Calculated properties

Task: estimate the HSE06 result for tetragonal Rb2HgO2 in I4/mmm.
Answer: theoretical VBM–CBM gap 3.5 eV

Q: What does r2SCAN give for hexagonal RbAc2Ag5Sn in P-6m2?
A: The magnetic moment is 0.0 μB per atom.

Task: estimate the r2SCAN+rVV10 result for cubic Sr3CdF8 in Pm-3m.
Answer: average volume per atom 15 A^3/atom

Q: What does HSE (33% exact exchange) defect energies in mass action give for Na-doped SnSe (10^19.45 cm⁻³) grown at 200 °C with an anion share of 1?
A: The log10 of the hole concentration in cm⁻³ is 19.45, the decimal logarithm of the compensation charge density in cm⁻³ is 15.37, the log10 of the solubility limit in cm⁻³ is 18.07 and the supersaturation expressed as a chemical potential difference is 0.272 eV.